Computed values

- Ni2Ti3O8 [C2/m]: r2SCAN meta-GGA (remark: doubtful) electron effective mass 1.17 m_e